We ran DFT-r2SCAN on the Shockley partial with its Burgers vector at 30° to the dislocation line in gallium antimonide (space group F4̄3m, no. 216) (Burgers vector 1/6⟨112⟩, line along ⟨110⟩, glide plane (111), core structure: glide set, with its core atoms paired along the line, dipole array with cores 21 Å apart) (remark: not checked against measurements) and found that its core energy (core radius b, mean of the Ga and Sb cores) is 0.093 eV/Å, its line energy (core, elastic and stacking fault parts, mean of the Ga and Sb cores) is 0.316 eV/Å, its prelogarithmic elastic factor is 0.112 eV/Å and its excess volume per unit length (mean of the Ga and Sb cores) is 2.0 Å³/Å.

When the 90° Shockley partial dislocation on the basal plane in zinc(II) oxide (space group P6₃mc, no. 186) (Burgers vector 1/3⟨1-100⟩, line along ⟨11-20⟩, glide plane (0001), core structure: glide set, unreconstructed, dipole array with cores 15 Å apart) is calculated with DFT-r2SCAN (remark: not checked against measurements; the cell has little or no gap, so it may not be converged), the core energy (core radius b, mean of the O and Zn cores) is 0.478 eV/Å and the line energy (core, elastic and stacking fault parts, mean of the O and Zn cores) is 0.755 eV/Å.

When the Shockley partial with its Burgers vector at 90° to the dislocation line in carbon (space group Fd3̄m, no. 227) (Burgers vector 1/6⟨112⟩, line along ⟨110⟩, glide plane (111), core structure: glide set, with the single-period reconstruction, dipole array with cores 12 Å apart) is calculated with DFT-r2SCAN (remark: not checked against measurements), the core energy (core radius b) is 0.813 eV/Å, the line energy (core, elastic and stacking fault parts) is 2.225 eV/Å, the prelogarithmic elastic factor is 0.618 eV/Å and the excess volume per unit length is 0.9 Å³/Å.

When the undissociated 60° dislocation in silicon carbide (space group F4̄3m, no. 216) (Burgers vector 1/2⟨110⟩, line along ⟨110⟩, glide plane (111), core structure: Si core: glide set, with a 5/7 ring and its core atoms paired along the line; C core: glide set, with a 5/7 ring and a single period, dipole array with cores 15 Å apart) is calculated with DFT-r2SCAN (remark: not checked against measurements), the core energy (core radius b, mean of the C and Si cores) is 0.916 eV/Å, the line energy (core and elastic parts, mean of the C and Si cores) is 2.444 eV/Å, the prelogarithmic elastic factor is 1.076 eV/Å and the excess volume per unit length (mean of the C and Si cores) is 1.8 Å³/Å.